{"formula": "amorphous Si3N4 with 4.3 NH2 and 4.3 NH per nm²", "case": "H2 adsorbed on a full inhibitor layer of butyltrihydroxysilane (bound by Si(nBu)(OH)3 + NH2* → SiC4H11O3* + NH3; 3.4 per nm²), 1.16 nm² cell, gas at 10 Pa", "xc": "transition-state theory on optB88-vdW//r2SCAN+rVV10", "remark": "r2SCAN+rVV10 missed its lab check on layers' densities and losses; one patch of a glass that a learned potential made; the slab has a lower form", "log₁₀ of the equilibrium fractional surface coverage of the undissociated molecule at 250 °C, reactions excluded": -8.4}
{"formula": "bare W(110)", "case": "reaction W-[C4H11Si]* + HfCl4 → W-HfCl3* + [C4H11Si]Cl at a full inhibitor layer of butylsilane (bound by SiH3(nBu) → SiC4H11* + ½ H2; 4.7 per nm²), 1.48 nm² cell, gas at 10 Pa", "xc": "transition-state theory on rev-vdW-DF2//r2SCAN+rVV10", "remark": "not checked against measurements; from a constrained structure, not a true saddle; the final products' energy is unknown; with estimated vibrations", "common logarithm of the net per-site reaction rate in s⁻¹ at 150 °C, competition from other reactions ignored": -33.9, "common logarithm of the net per-site reaction rate in s⁻¹ at 250 °C, competition from other reactions ignored": -27.7, "common logarithm of the net per-site reaction rate in s⁻¹ at 350 °C, competition from other reactions ignored": -23.4}
{"formula": "TiN(100) (clean surface)", "case": "reaction [C6H6N]* + ZnEt2 → Et* + [C6H6N]ZnEt (ZnEt2 = diethylzinc) at a full inhibitor layer of aniline (bound by aniline → C6H6N* + ½ H2; 4.5 per nm²), lateral cell area 1.78 nm², under 10 Pa of gas", "xc": "transition-state theory on r2SCAN+rVV10", "remark": "not checked against measurements; from a constrained structure, not a true saddle; with estimated vibrations", "common logarithm of the net per-site reaction rate in s⁻¹ at 150 °C, competition from other reactions ignored": -17.2, "common logarithm of the net per-site reaction rate in s⁻¹ at 250 °C, competition from other reactions ignored": -13.7, "common logarithm of the net per-site reaction rate in s⁻¹ at 350 °C, competition from other reactions ignored": -11.4}
{"formula": "clean Cu(111)", "case": "reaction Ru(tmm)(CO)3 → Ru(tmm)(CO)2* + CO* (Ru(tmm)(CO)3 = tricarbonyl(trimethylenemethane)ruthenium) at a full inhibitor layer of 1-hexyne (bound by BuCCH → C6H9* + ½ H2; 6.1 per nm²), lateral cell area 1.48 nm², under 10 Pa of gas", "xc": "transition-state theory on rev-vdW-DF2//r2SCAN+rVV10", "remark": "not checked against measurements; a surface atom is drawn up, over an unknown barrier; from a constrained structure, not a true saddle; its electronic state is in doubt; the final products' energy is unknown; with estimated vibrations", "common logarithm of the net per-site reaction rate in s⁻¹ at 150 °C, competition from other reactions ignored": -38.9, "common logarithm of the net per-site reaction rate in s⁻¹ at 250 °C, competition from other reactions ignored": -31.7, "common logarithm of the net per-site reaction rate in s⁻¹ at 350 °C, competition from other reactions ignored": -26.8}